DFT results

Calculations on the nitrogen atom adsorbed on the Co/Si termination of CoSi(100) (1.3 N/nm², most stable site) with rev-vdW-DF2 yield a N vib. freq. (fixed host, min. of 3 modes) of 240 1/cm, a median of the three nitrogen vibration frequencies in the rigid-lattice approximation of 461 1/cm and a N vibrational frequency (highest of three modes, frozen lattice) of 718 1/cm.
Calculations on subsurface interstitial N under the Mo(111) surface (the most weakly bound atom of an adsorbed layer of 5.8 N atoms/nm² (3 per cell), with the others left on the surface, most stable site 2.15 to 4.3 Å deep) with rev-vdW-DF2 yield a N vib. freq. (fixed host, min. of 3 modes) of 410 1/cm, a median of the three nitrogen vibration frequencies in the rigid-lattice approximation of 425 1/cm and a N vibrational frequency (highest of three modes, frozen lattice) of 794 1/cm.
With r2SCAN meta-GGA, we obtain for an extra N atom in amorphous W2C (in one cell, at the highest saddle of the easiest endless path, with nearby atoms W 1.88, W 1.96, W 2.15, W 2.16 Å away) (remark: a learned potential made the glass; no mode is imaginary here, as the unstable one also moves the host) an ω$_{min}$ of the three N vibrational modes in the frozen-host approximation of 218 1/cm, a N local vibrational mode (LVM) frequency (middle of three, fixed host) of 382 1/cm and a N vibrational frequency (frozen host, highest of three modes) of 949 1/cm.